formula, symmetry, case, functional, remark, result
AgPb2ClBr4, C2/m, "(100) surface, 11.9 Å film", HSE06 hybrid DFT, -, calculated smallest direct gap 3.091 eV
BaSi4O9, P-6c2, -, r2SCAN meta-GGA, -, calculated widest gap near the Fermi level 5.044 eV; calculated gap between filled and empty levels 5.044 eV
Sr4PbS5, I4/m, "(110) surface, 6.7 Å film", HSE06 hybrid DFT, -, calculated band gap 3.01 eV
PtZn3(100) surface, I4/mmm, 5.7 Å thick film, r2SCAN meta-GGA, -, work function 4.42 eV
Mg2LaZn2, -, "(100) film, about 9 Å thick (on the ordered crystal's own axes), with Ce for the outermost La", HSE06 hybrid DFT, -, net moment 0.17 μB/atom
CoV(10-10) surface, P63/mmc, 12.2 Å thick film, DFT (PBEsol), -, surface energy 3.17 J/m2
Fe2CoPtNi2(110) surface, P4mm, 3.6 Å thick film, r2SCAN meta-GGA, -, density of states within about 0.2 eV of the Fermi level 0.991 states/eV per atom; spin polarisation near the Fermi level -58.84 %; largest spin moment on one atom 3.168 μB
Ca2C2At, C2/c, -, PET-MAD-S 1.6 (machine-learned potential), -, volume 23.4 Å³/atom
ordered K0.5Rb0.5SeO4F, P1, -, r2SCAN meta-GGA, doubtful, mean electron mass 2.68 m_e
Sn6Ge5Si, P3m1, -, SCAN, -, density of states within about 0.4 eV of the Fermi level 0.179 states/eV per atom
Au3VSe4, P-43m, "Vac(Au)× defect, calculated in a cell of 32 atoms", HSE06 hybrid DFT, "doubtful: the run may have ended in a false, metastable or unconverged electronic or spin state", calculated widest gap near the Fermi level 1.118 eV; calculated gap between filled and empty levels 0.000 eV
HfZrSeTe3, Cm, "sheet, 2 layers", vdW-DF-C09, -, work function 4.96 eV
Fe6ZrGe4(0001) surface, R-3m, 19.7 Å thick film, PBEsol+DMFT, not the ground state, calculated band gap 0.00 eV
Zn6S3SeTe2, P1, "Cl(S) defect (site 1 of 3), 1 out of 6", r2SCAN meta-GGA, -, calculated widest gap near the Fermi level 1.265 eV; calculated gap between filled and empty levels 0.000 eV
ordered Zn0.5Cd0.25Hg0.25Te0.75Se0.25, Cm, -, Stillinger-Weber (force field), -, transverse speed of sound in a polycrystal 1.809 km/s; elastic Debye temperature 195.5 K
Nb6VPd(100) surface, I4/mmm, 4.6 Å thick film, r2SCAN meta-GGA, -, mean distance to the nearest neighbour 2.597 Å; distance between the film's outermost nuclei 2.357 Å; shortest distance between two atoms 2.483 Å
RbK2Ag3C6, C2/m, -, r2SCAN meta-GGA, -, density 3.106 g/cm³; mean distance to the nearest neighbour 1.898 Å; lattice constant a 12.21 Å; lattice constant b 6.150 Å; lattice constant c 8.106 Å; β of the conventional cell 100.8 °
MgSnAt4, -, "V(At)× defect (next to 1 Mg and 2 Sn) in a sheet, 36-atom cell, μ_i = μ_i(pure element)", DFT (PBEsol), -, defect formation energy 2.08 eV
ordered LiIn2BiSe0.5S1.5, C2, -, DFT-LDA, doubtful: it includes the strain energy of another functional's geometry, energy of formation -0.54 eV/atom
Ca3Mg4Sc, P4/mmm, "(110) surface, 10.7 Å film", HSE06 hybrid DFT, doubtful: it includes the strain energy of another functional's geometry, surface energy 0.69 J/m2
Co3PdNi2, P3m1, "(11-20) surface, 7.6 Å film", DFT (PBEsol), -, net moment 1.16 μB/atom
Ni2AgCu5, Pmm2, -, DFT (PBEsol), -, lowest optical phonon at the zone centre (negative if imaginary) 64.69 cm⁻¹
ZrSn2PtSe8, C2, "2D form, 2 monolayers", rVV10, -, cleavage energy 0.39 J/m2
CaAuBiSe3, P21/m, "(100) surface, 15.1 Å film", HSEsol, -, calculated smallest direct gap 1.088 eV
ordered Sn0.0625Ge0.875Si0.0625, R3m, -, r2SCAN meta-GGA, -, calculated gap between filled and empty levels 0.000 eV
La2MoO6, I41/acd, "Se(O) defect (4-fold site), 1 out of 24", r2SCAN meta-GGA, doubtful, substitution energy 5.04 eV
ordered CdS0.5Se0.25Te0.25, Amm2, -, PET-OMat-S (machine-learned potential), -, shear modulus (Hill average) 14.42 GPa; Young's modulus (Hill average) 39.04 GPa; Poisson's ratio (Hill average) 0.354; longitudinal speed of sound in a polycrystal 3.544 km/s; transverse speed of sound in a polycrystal 1.687 km/s; elastic Debye temperature 182.8 K
chalcopyrite ZnGeP2, I-42d, "Mg(Zn) defect, 1 out of 8", r2SCAN+SOC, -, substitution energy -0.26 eV
ordered Hf0.5Ti0.5Al2, F-43m, "V(Ti)× defect, calculated in a cell of 48 atoms", HSEsol, -, density of states within about 0.4 eV of the Fermi level 0.279 states/eV per atom
ZrW4Mo5(110) surface, P4/mmm, 8.9 Å thick film, HSE06 hybrid DFT, -, work function 4.65 eV
ordered ZnSe0.5Te0.5, Pmm2, "Cl(Se) defect (site 2 of 2), 1 out of 6", r2SCAN meta-GGA, -, lattice constant a 4.217 Å; lattice constant b 12.54 Å; lattice constant c 5.923 Å; mean distance from the doped site to its 4 nearest neighbours 2.648 Å; change in volume per atom 2.143 %
IrGa2, P-62m, "V(Ga)× defect (13-fold site), 27-atom simulation cell, Ga-rich chemical potentials", SevenNet-0 (machine-learned potential), -, defect formation energy 1.00 eV